Ru-adsorbed fcc Rh(100), 1 Ru atom per simulation cell, 116 Å² surface cell
functional: r2SCAN + Boltzmann transport
remark: this method missed its lab check; a lower electronic state was found but not used
diffuseness 1 - p of electron scattering (share of drift momentum lost, 0 if specular): 0.649
added resistivity times thickness per surface of a thick film: 4.32 μΩ cm nm
diffuse-scattering cross-section per defect: 27.7 Å²
rise in resistivity times thickness over the clean surface's, scaled to one defect per nm²: 1.84 μΩ cm nm

layered hexagonal (held flat) AlN with B on 8.33% of the cation sites, clamped to the wurtzite phase's (0001) plane at +1% biaxial strain, one quasi-random Al44B4N48 cell
functional: DFT (r2SCAN)
remark: not checked against measurements
energy relative to the wurtzite film: 343.5 meV per formula unit

amorphous SiO2 with 4.1 OH per nm², reaction O-[C5H13O2Si]* + Ru(EtCp)(dmpd) → O-Ru(EtCp)* + [C5H13O2Si]dmpd (Ru(EtCp)(dmpd) = (2,4-dimethylpentadienyl)(ethylcyclopentadienyl)ruthenium) at a full inhibitor layer of trimethoxy(propyl)silane (bound by Si(nPr)(OMe)3 + H* → SiC5H13O2* + CH4O; 2.8 per nm²), 1.45 nm² cell
functional: ωB97M-V//r2SCAN+rVV10
remark: not checked against measurements; a structure isn't fully relaxed; from a constrained structure, not a true saddle; one patch of a glass that a learned potential made; the slab has a lower form
transition-state energy (relative to the separated reactants): 4.81 eV
activation barrier (from the adsorbed state): 5.56 eV

NO adsorbed on bare AlN(10-10), coverage 1.08 per nm², intact
functional: rev-vdW-DF2//r2SCAN+rVV10
remark: not checked against measurements
adsorption energy (negative if bound): -1.46 eV

a-Si3N4 with 4.3 NH2/nm² and 4.3 NH/nm², MoO2Cl2 adsorbed on a full inhibitor layer of CF3C2H4SH (bound by CF3C2H4SH + NH2* → C3H4SF3* + NH3; 3.4 per nm²), less one molecule per cell,, 1.16 nm² cell
functional: transition-state theory on r2SCAN+rVV10
remark: not checked against measurements; one patch of a glass that a learned potential made; the reference layer relaxed to a lower form; the slab has a lower form; with estimated vibrations
Arrhenius activation energy of molecular desorption (400 °C): 0.85 eV
log10 of the prefactor of molecular desorption in s⁻¹ (400 °C): 18.2
log10 of the rate constant of molecular desorption in s⁻¹ (250 °C): 10.0
log10 of the rate constant of molecular desorption in s⁻¹ (400 °C): 11.9
log10 of the rate constant of molecular desorption in s⁻¹ (550 °C): 13.0

gas-phase reaction SiCl3(CH2CH2CH3) + Si(NH2)4 → SiCl2(NH2)(CH2CH2CH3) + SiCl(NH2)3, second reactant: a molecular model of an amino group; surface modeled: silicon nitride
functional: CCSD(T)//ωB97X-D3(BJ)
remark: not checked against measurements
reaction enthalpy at 298 K: -13.0 kJ/mol

the gas-phase ion-pair formation e⁻ + MoCp2Me → MoCpMe⁺ + Cp⁻ + e⁻
functional: PBE0-D3(BJ)//ωB97X-D3(BJ)
remark: not checked against measurements
thermochemical threshold energy at 0 K: 8.39 eV

indium antimonide (InSb) in F-43m, #216, slip by 1/6[11-2] on the (111) plane, in the glide set, beside an intrinsic fault, as in twinning
functional: DFT (r2SCAN)
slip vector length: 2.676 Å